G₀W₀@HSE06 gives Ta2O3(TeO3)2 in P21/c a min. Eg^dir (G0W0, HSE06 start) of 5.61 eV and a smallest vertical gap relative to the band gap Eg, both from HSE06-based G₀W₀ of 0.00 eV.
G₀W₀@HSE06 predicts that K2Sn2O3 in I213 has a min. Eg^dir (G0W0, HSE06 start) of 2.73 eV and a smallest vertical gap relative to the band gap Eg, both from HSE06-based G₀W₀ of 0.04 eV.